Calculated properties

At the r2SCAN+rVV10 level, (0001)-oriented wurtzite Al0.67Sc0.33N between shorted (111)-oriented aluminum electrodes (8 cation planes thick, ordered alloy with zigzag chains of the rarer cation, fcc Al strained to fit the film, abrupt single-domain model, polarized from bottom to top, with one N vacancy in the outermost layer at the top interface, one per 55 Å², neutral cell, planes counted from the interface that the polarization points away from) (remark: not checked against measurements; an electrode reconstructed) shows a layer-resolved defect-induced band shift vs. EF (cation layer 7) of -0.20 eV and a layer-resolved defect-induced band shift vs. EF (cation layer 8) of -0.13 eV.